Calculated properties

[r2SCAN] KZn₄As₃ (P4/mmm, #123): crystal density = 5.01 g/cm³, E_hull (compound itself excluded from the hull) = -8 meV atom⁻¹, cohesive energy Ec = 2.30 eV atom⁻¹
[r2SCAN] BaSc2OF6 (Cmmm): incompressibility = 97 GPa
[r2SCAN] Ba₃Au (P3₁12, #151): net magnetization = 0.00 μB/atom
[PBE] Lu₂Rh₅B₂ (Pbam, #55): net magnetization = 0.00 μB/atom
[r2SCANh] Ba2ThTiO6 (Fm-3m): calculated min. direct gap = 4.32 eV, crystal density = 7.01 g/cm³, E_hull (compound itself excluded from the hull) = 79 meV atom⁻¹
[r2SCAN+rVV10] PbSe (P6₃/mmc, #194): net magnetization = 0.00 μB/atom
[r2SCAN] RbCo₂Ni₂As₂ (R-3m, #166): incompressibility = 69 GPa
[r2SCAN] Sr2InTaO6 (R32): crystal density = 6.96 g/cm³, E_hull (compound itself excluded from the hull) = 38 meV atom⁻¹, cohesive energy Ec = 6.04 eV atom⁻¹